At the DFT (r2SCAN) level, Mn$_{6}$Mo$_{6}$P$_{7}$ (P-6, No. 174) shows a mean Mo Bader volume of 14.0 Å³, a mean Mn Bader volume of 10.8 Å³ and a mean P Bader volume of 16.0 Å³.

According to r2SCAN+rVV10 shifted to the HSE06 gap, K$_{4}$Np$_{3}$S$_{8}$Sc (R-3m, No. 166) has an ordinary refractive index at 589 nm of 3.16 and a refractive index for 589 nm light polarised parallel to the c-axis of 2.26.

At the DFT (r2SCAN) level, B$_{8}$O (Pm, No. 6) shows an electron effective mass of 0.78 m0.

According to DFT (r2SCAN), Hf2Si (P-62m) has a DOS at the Fermi level (SOC included) of 0.35 per eV per atom and a cohesion energy calculated with SO coupling of 6.28 eV/atom.

At the DFT (r2SCAN) level, As$_{2}$Au (Pa-3, No. 205) shows an Au 5d projected DOS at the Fermi level (states/eV per Au atom) of 0.24, an As 4s projected DOS at the Fermi level (states/eV per As atom) of 0.062 and an As 4p projected DOS at the Fermi level (states/eV per As atom) of 0.46.

At the r2SCAN shifted to the HSE06 gap level, AgF$_{6}$PtRb (P312, No. 149) shows a static refractive index n(0) of 1.54, a high-frequency dielectric constant of 2.38, a refractive index at 589 nm of 1.56, a zero-frequency electronic birefringence Δn(0) of 0.048, a birefringence (λ = 589 nm) of 0.057 and a ν$_{d}$ of 36.

At the r2SCAN+rVV10 level, Cl$_{6}$K$_{2}$MgSr (P2$_{1}$/c, No. 14) shows an E$_{form}$ of -2.5 eV/atom.

According to DFT (r2SCAN), BFe$_{2}$W (Cmcm, No. 63) has an elastic tensor component C$_{11}$ of 422 GPa, an elastic tensor component C$_{12}$ of 184 GPa, an elastic tensor component C$_{13}$ of 200 GPa, an elastic tensor component C$_{22}$ of 525 GPa, an elastic tensor component C$_{23}$ of 126 GPa and an elastic tensor component C$_{33}$ of 382 GPa.